{"formula": "the reaction MoH2Cp2* → MoHCp2* + H* on Mo(321) precovered with 10.8 O per nm²", "case": "1.67 nm² cell", "xc": "optB88-vdW//rev-vdW-DF2", "remark": "the same calculation in rev-vdW-DF2 missed its lab check on clean surfaces' barriers; an adsorbate's ring lies on the surface, and has nearly left its metal; an adsorbed state may be short-lived; it may split as it lands; no saddle, as the path falls straight to the products", "energy of the highest point on the proposed path relative to the adsorbed reactant [eV]": 0.02}
{"formula": "fluorinated monoclinic HfO2(-111), with 18.3 F per nm²", "case": "Zr atom (bonded to 3 N and 5 C, and to F of the surface) of intact adsorbed ZrCp(NMe2)3, coverage 0.76 per nm²", "xc": "r²SCAN ΔSCF on r²SCAN+rVV10 geometries", "remark": "its lab check passed, but had no case like this; the surface is metastable, as it has a lower form; partly dissociated, with a bond stretched by over 18%; its calibration, in a metal, may not carry over; a bond of the surface opens; less sure for a transition metal in a compound", "Zr 3d5/2 binding energy (referenced to the vacuum level of the adsorbate-free surface, calibrated to one measured line) [eV]": 187.47}
{"formula": "α-cristobalite SiO2(101) with 4.9 NH2 per nm²", "case": "etch step (*O)3SiF + HF(g) + NH3(g) → (*O)2SiF2 + *OH + NH3(g) (HF breaking the Si-O back bond, with NH3 as the proton's relay), 1.63 nm² cell", "xc": "HSE06-D3(BJ)//r²SCAN+rVV10", "remark": "not checked against measurements; the surface is metastable, as it has a lower form", "pre-reaction coadsorption energy of the two molecules (negative values indicate binding) [eV]": -1.19, "reaction energy from separated reactants to separated products [eV]": 0.14, "reaction energy ΔE at the most favourable site found (isolated reactants to isolated products) [eV]": -0.37, "energy of reaction from infinitely separated reactants to surface-bound products prior to desorption [eV]": -0.25}
{"formula": "reaction Ru(chd)(CO)3* → Ru(CO)3* + chd* on Ru(0001) precovered with 7.5 CO per nm²", "case": "1.59 nm² cell, chd: 1,3-cyclohexadiene", "xc": "RPBE//rev-vdW-DF2", "remark": "the barrier may be too high, as the path starts above the reactants' lowest state; the path may rise further; only an estimate, as no saddle converged", "energy of the activated complex relative to the reactant in the gas phase [eV]": 3.59}
{"formula": "Ge at the Σ5 (001) twist GB in fcc Ir", "case": "one segregated atom for every 0.74 nm² of boundary", "xc": "PBEsol", "remark": "the same calculation in r2SCAN missed its lab check", "E_seg at the most favorable segregation site, relative to a substitutional site in bulk Ir (negative if bound) [eV]": -0.86}
{"formula": "bare alpha-Al2O3 (0001)", "case": "surface Al atom (bonded to 6 O; 0.7 Å below the adsorbate-free surface's top heavy atom) beside reacted SF4 (split into F3S (on O) and F (on Al)), adsorbed at an areal density of 0.73/nm²", "xc": "HSE06 ΔSCF on r²SCAN+rVV10 geometries", "remark": "its lab check passed, but had no case like this; other products may be lower", "EB(Al 2p3/2) − EB(substrate Al 2p3/2) [eV]": -0.14}
{"formula": "diamond cubic Si", "sg": "Fd-3m, cubic", "case": "complex of gold on a lattice site and vanadium at an interstitial site, charge -1, spin 3/2, about C3v symmetry, nucleus: V with 9 Si at 2.49 to 2.72 Å and 1 Au at 2.61 Å, part of the defect and with the most spin", "xc": "r²SCAN on HSE06 geometries", "remark": "sensitive to the k-mesh", "atomic spin population (Voronoi partitioning) [electrons]": 2.244}
{"formula": "W", "sg": "Im-3m", "case": "dissolved K", "xc": "r2SCAN", "remark": "this method missed its lab check on differences between solutes", "Q_vac (equilibrium, from the most stable site) [eV]": 4.72}